First-principles data

## oxygen on a monolayer of Rh on Ti on Au(111)
PET-MAD (a learned potential) results
adsorption energy of atomic oxygen at 1/4 monolayer coverage: -3.15 eV
differential adsorption energy of oxygen on going from 1/4 to 1/2 monolayer: -2.03 eV
differential Ead of O (θ from 1/2 to 1 ML): -0.957 eV
ν⊥(O) at 1/4 ML: 308 cm⁻¹

## Ga-doped a-Ti0.50Si0.50/Si contact sample 3 (dopant on Si site 4, layer 1, coordination: 4 Ti + 4 Si)
r²SCAN results
dopant-induced volume change: 2.14 Å³
energy retained once the dopant has been removed: 0.0020 eV
residual volume change after dopant removal (absolute value): 0.14 Å³

## Ir Σ27(115) grain boundary
r2SCAN (our DFT code, on a learned potential's structure) results
area-specific resistance: 0.58 fΩ m²

## O hopping along Si³⁺-GeH2(for O)-Si⁴⁺ at a Si(111)/SiO2 interface, model A (across 22: Si-O-Si 141°) at +2.0% strain
PET-MAD (a learned potential) results
E_form vs. the atom in crystalline Si: -0.546 eV
ΔE of the hop: -0.120 eV

## substitutional B on Si site 2 (3 Ge and 1 Si neighbors) in layer 4 of the a-Ti0.50(Si,Ge)0.50/Si0.5Ge0.5 interface (sample 2)
PET-MAD (a learned potential, unrelaxed) results
segregation energy with respect to a bulk site: -0.0217 eV

## O on V(110) exposed to 3 L O2 at 250 K
kinetic Monte Carlo on PET-MAD (a learned potential) results
θO: 0.58 ML

## (11-21) grain boundary in Ru with vacancies at both the loose site and the tight site in a 2-fold supercell
PET-MAD (a learned potential) results
average segregation energy per defect: -0.265 eV
grain boundary energy: 2.20 J/m^2
grain boundary excess volume: 0.439 Å

## O adsorbed on monolayer Mg on Pt(111) under +6% strain
PET-MAD (a learned potential) results
adsorption energy of atomic oxygen at 1/4 monolayer coverage: -5.24 eV
differential adsorption energy of oxygen on going from 1/4 to 1/2 monolayer: -4.92 eV
differential Ead of O (θ from 1/2 to 1 ML): -3.24 eV
ν⊥(O) at 1/4 ML: 411 cm⁻¹

## O-decorated Σ17(223) boundary in Cu (interstitial position 1)
PET-MAD (a learned potential) results
average segregation energy per defect: -0.888 eV
grain boundary excess volume: 0.323 Å

## Ga migration along Ge–O–Si⁴⁺ (Ge on a Si³⁺ site) at the Si(110)/SiO2 interface in charge state +1 under -1.2% strain (model A, across bridge 1, Si–O–Si angle 125°)
HSE06 results
ΔE of the hop: 1.10 eV
migration energy barrier: 1.62 eV

## O hopping along O-Si⁴⁺-CH2(for O) in amorphous SiO2, model A (around 79: Si-O-Si 137° and 138°)
HSE06 (CP2K, on relaxed structures) results
ΔE of the hop: -3.73 eV
migration energy barrier: 1.65 eV

## B-doped a-Ti0.50Si0.50/Si contact sample 15 (dopant on Si site 4, layer 2, coordination: 1 Ti + 4 Si)
r2SCAN (our DFT code, on VASP's structure) results
segregation energy with respect to a bulk site: -0.261 eV
ΔSBH for electrons: 0.212 eV

## O on Zr(0001) exposed to 30 L O2 at 300 K
kinetic Monte Carlo on r2SCAN (VASP) results
θO: 0.50 ML

## C migration along Si³⁺–O–Si⁴⁺ in a-SiO2 with an O vacancy under +0.2% strain (across bridge 2, Si–O–Si angle 117°)
PET-MAD (a learned potential) results
ΔE of the hop: -0.062 eV
migration energy barrier: 1.50 eV

## Se for Si in plane 3 (site 2, with 1 Ge and 3 Si as neighbours) at a contact of amorphous Ti0.33(Si,Ge)0.67 on Si0.5Ge0.5, sample 4
a tunnelling model on HSE06 (VASP, unrelaxed) results
log₁₀ of contact resistivity ρc in Ω-cm²: -9.32

## atomic oxygen on the Pd monolayer supported on Os(0001)
the mean of r2SCAN and BEEF-vdW results
adsorption energy of atomic oxygen at 1/4 monolayer coverage: -0.787 eV
differential adsorption energy of oxygen on going from 1/4 to 1/2 monolayer: -0.249 eV
differential Ead of O (θ from 1/2 to 1 ML): 1.02 eV
Δφ(θ = 1/4 ML): 1 eV
ν⊥(O) at 1/4 ML: 452 cm⁻¹
surface–subsurface layer swap energy with adsorbed O: 0.14 eV/atom

## P substituting for Si in plane 4 (site 1, 4 Si neighbors) at the a-Ti0.33Si0.67/Si interface, sample 1
HSE06+SOC results
segregation energy with respect to a bulk site: -0.68 eV
ΔSBH for electrons: -0.868 eV

## Σ = 3 (111) boundary in rhodium with one S_Rh (large-volume site) and one F_Rh (small-volume site) per 2× cell
PET-MAD (a learned potential) results
average segregation energy per defect: -1.31 eV
grain boundary energy: -3.30 J/m^2
grain boundary excess volume: 2.06 Å

## Al-for-Si substitution in layer 1 of wide a-Ti0.50Si0.50/Si interface sample 6 (site 5, NN: 1 Ti + 4 Si)
a tunnelling model on HSE06+SOC results
log₁₀ of contact resistivity ρc in Ω-cm²: -8.68

## O/Al/Re/Al(111)
the mean of r2SCAN and BEEF-vdW results
remark: may be unconverged
Δφ(θ = 1/4 ML): 0.55 eV

## oxygen on Ni(111)
BEEF-vdW (Quantum ESPRESSO) results
adsorption energy of atomic oxygen at 1/4 monolayer coverage: -2.23 eV
differential adsorption energy of oxygen on going from 1/4 to 1/2 monolayer: -1.20 eV
Δφ(θ = 1/4 ML): 0.80 eV

## O/Nb/Mo/Nb(110)
r2SCAN (VASP) results
adsorption energy of atomic oxygen at 1/4 monolayer coverage: -5.22 eV
differential adsorption energy of oxygen on going from 1/4 to 1/2 monolayer: -5.00 eV
Δφ(θ = 1/4 ML): -0.06 eV
ν⊥(O) at 1/4 ML: 484 cm⁻¹

## Co Σ5(210) GB with H inserted into cavity 1
PET-OMATPES (a learned potential) results
average segregation energy per defect: -0.188 eV
grain boundary energy: 1.28 J/m^2
grain boundary excess volume: 0.374 Å

## Cu Σ11(113) grain boundary with C at interstitial site 2 and C substituted at the loose site in a 4-fold supercell
r2SCAN (CP2K, on a learned potential's structure) results
area-specific resistance: 0.4553 fΩ m²